r2SCAN predicts that Y₂RhAgAl₄ in Amm2, orthorhombic has a calculated band gap of 0.00 eV. HSE06 gives barium sulfate in P2₁/c, monoclinic a calculated band gap of 7.86 eV. HSE06 gives TaVSe₃ in C2/m, monoclinic a calculated band gap of 0.60 eV. HSE06 gives Rb₄SrU₃S₁₂ in Im-3m, cubic a calculated band gap of 1.33 eV. HSE06 gives La₂NiPd₃Sb₄ in P-4m2, tetragonal a calculated band gap of 0.00 eV. HSE06 gives PbInS₂Br in P2₁/m, monoclinic a calculated band gap of 2.28 eV. HSE06 gives potassium tetrafluorobromate in I4/mcm, tetragonal a calculated band gap of 5.11 eV. r2SCAN predicts that SrIrIn₃Ga in Pmma, orthorhombic has a calculated band gap of 0.00 eV.